Calculated properties

1. chalcostibite CuSbS2 (space group Pnma), -2.4% uniaxial strain along [010], other dimensions held: DFT (r2SCAN) energy relative to the unstrained cell 4.056 meV/atom, uniaxial stress, positive in tension -2.645 GPa
2. tetragonal Zr₈LiPdAg₂ (space group I4/mmm, No. 139), shear strain of +3% between the [100] and [001] directions: PET-OMat-S (machine-learned potential) energy relative to the unstrained cell 3.121 meV/atom, shear stress 1.588 GPa